As on N's site in wurtzite AlN (P63mc) (charge +2, spin 1, about Cs symmetry, nucleus: Al with 3 N at 1.83 to 1.85 Å and 1 As at 2.37 Å, 2.37 Å from the atom with the most spin, mean of 2 alike) was studied in HSE06, where its ²⁷Al C_Q equals 17.6 MHz, its η_Q equals 0.22, its Voronoi spin population of the atom equals 0.075 electrons, its local s-channel spin population (PAW-sphere projection) equals -0.001 electrons, its PAW-sphere p spin population of the atom equals 0.018 electrons and its N_d↑ − N_d↓ in the atom's PAW sphere equals 0.014 electrons. The vacancy–germanium complex (V_Al–Ge_Al) in alpha-Al2O3 (charge -1, spin 1/2, about C1 symmetry, nucleus: Al with 6 O at 1.83 to 1.96 Å, 1.87 Å from the atom with the most spin) was studied in PBEsol on HSE06 geometries, where its ²⁷Al C_Q equals -1.89 MHz and its Voronoi spin population of the atom equals -0.004 electrons.